r2SCAN meta-GGA run on Sr6Au2S (No. 58) finished: number of electrons in occupied 5d states per Au atom = 9.9, DOS-weighted average of E − EF over occupied Au 5d states = -4.87 eV, number of electrons in occupied 3p states per S atom = 5.5, DOS-weighted average of E − EF over occupied S 3p states = -4.00 eV
r2SCAN+rVV10 run on LiCl2 (No. 2) finished: number of electrons in occupied 3p states per Cl atom = 5.4, occupied Cl 3p band center relative to the valence band maximum = -1.77 eV
r2SCAN meta-GGA run on MgGaSn4 (P21/c) finished: number of electrons in occupied 5p states per Sn atom = 2.5, DOS-weighted average of E − EF over occupied Sn 5p states = -3.11 eV
r2SCAN meta-GGA run on Pd4Cu2Au3 (No. 12) finished: number of electrons in occupied 4d states per Pd atom = 9.4, DOS-weighted average of E − EF over occupied Pd 4d states = -2.30 eV, number of electrons in occupied 3d states per Cu atom = 9.8, DOS-weighted average of E − EF over occupied Cu 3d states = -2.09 eV, number of electrons in occupied 5d states per Au atom = 9.7, DOS-weighted average of E − EF over occupied Au 5d states = -4.27 eV
r2SCAN meta-GGA run on ScPtZn2 (No. 225) finished: number of electrons in occupied 3d states per Sc atom = 2.3, DOS-weighted average of E − EF over occupied Sc 3d states = -2.14 eV, number of electrons in occupied 5d states per Pt atom = 9.2, DOS-weighted average of E − EF over occupied Pt 5d states = -3.43 eV, number of electrons in occupied 3d states per Zn atom = 9.9, DOS-weighted average of E − EF over occupied Zn 3d states = -7.42 eV
r2SCAN+rVV10 run on C12H14Cl2O4 (No. 15) finished: number of electrons in occupied 3p states per Cl atom = 5.0, occupied Cl 3p band center relative to the valence band maximum = -3.12 eV
r2SCAN meta-GGA run on LuNiSn4 (No. 65) finished: number of electrons in occupied 5d states per Lu atom = 2.3, DOS-weighted average of E − EF over occupied Lu 5d states = -2.70 eV, number of electrons in occupied 4f states per Lu atom = 14, DOS-weighted average of E − EF over occupied Lu 4f states = -5.56 eV, number of electrons in occupied 3d states per Ni atom = 9.0, DOS-weighted average of E − EF over occupied Ni 3d states = -2.33 eV
r2SCAN meta-GGA run on NbVNiPt (No. 47) finished: number of electrons in occupied 4d states per Nb atom = 4.4, DOS-weighted average of E − EF over occupied Nb 4d states = -2.67 eV, number of electrons in occupied 3d states per V atom = 3.9, DOS-weighted average of E − EF over occupied V 3d states = -1.74 eV, number of electrons in occupied 3d states per Ni atom = 8.8, DOS-weighted average of E − EF over occupied Ni 3d states = -2.13 eV
r2SCAN meta-GGA run on La2Rh4GaSb3 (P-4m2) finished: number of electrons in occupied 4s states per Ga atom = 1.2, DOS-weighted average of E − EF over occupied Ga 4s states = -6.63 eV, number of electrons in occupied 4p states per Ga atom = 2.0, DOS-weighted average of E − EF over occupied Ga 4p states = -2.95 eV, number of electrons in occupied 5s states per Sb atom = 1.4, DOS-weighted average of E − EF over occupied Sb 5s states = -10.27 eV
r2SCAN meta-GGA run on CsBaHgF6 (No. 74) finished: number of electrons in occupied 5p states per Cs atom = 6.0, occupied Cs 5p band center relative to the valence band maximum = -5.01 eV, number of electrons in occupied 5p states per Ba atom = 5.9, occupied Ba 5p band center relative to the valence band maximum = -8.96 eV, number of electrons in occupied 5d states per Hg atom = 9.5, occupied Hg 5d band center relative to the valence band maximum = -4.86 eV
r2SCAN meta-GGA run on LaRh6Ga12 (R-3m) finished: number of electrons in occupied 4s states per Ga atom = 1.0, DOS-weighted average of E − EF over occupied Ga 4s states = -6.78 eV, number of electrons in occupied 4p states per Ga atom = 2.0, DOS-weighted average of E − EF over occupied Ga 4p states = -3.77 eV
r2SCAN meta-GGA run on Ga2Al2Sn (I4/mmm) finished: number of electrons in occupied 5s states per Sn atom = 1.7, DOS-weighted average of E − EF over occupied Sn 5s states = -5.94 eV, number of electrons in occupied 5p states per Sn atom = 1.9, DOS-weighted average of E − EF over occupied Sn 5p states = -3.18 eV
r2SCAN meta-GGA run on In2ZrF11 (No. 72) finished: number of electrons in occupied 5s states per In atom = 0.4, occupied In 5s band center relative to the valence band maximum = -4.79 eV, number of electrons in occupied 5p states per In atom = 0.5, occupied In 5p band center relative to the valence band maximum = -3.00 eV, number of electrons in occupied 4d states per Zr atom = 1.4, occupied Zr 4d band center relative to the valence band maximum = -2.93 eV
r2SCAN+rVV10 run on Cs13Nb2In6As10 (No. 2) finished: number of electrons in occupied 4s states per As atom = 1.7, occupied As 4s band center relative to the valence band maximum = -10.85 eV, number of electrons in occupied 4p states per As atom = 4.0, occupied As 4p band center relative to the valence band maximum = -2.66 eV
r2SCAN meta-GGA run on Zr2OsPtBi2 (No. 122) finished: number of electrons in occupied 6s states per Bi atom = 1.6, occupied Bi 6s band center relative to the valence band maximum = -11.54 eV, number of electrons in occupied 6p states per Bi atom = 3.5, occupied Bi 6p band center relative to the valence band maximum = -3.38 eV
r2SCAN meta-GGA run on LaFeGa (No. 12) finished: number of electrons in occupied 4s states per Ga atom = 1.2, DOS-weighted average of E − EF over occupied Ga 4s states = -6.45 eV, number of electrons in occupied 4p states per Ga atom = 2.3, DOS-weighted average of E − EF over occupied Ga 4p states = -2.06 eV